Within r²SCAN, Cr2PN3 (Cmc21) is found to have a calculated energy gap of 0.23 eV.
cubic perovskite CsHgF3 was studied in HSE06, where its calculated minimum direct band gap equals 4.74 eV, its density equals 6.61 g/cm^3 and its E_hull (compound itself excluded from the hull) equals -34 meV per atom.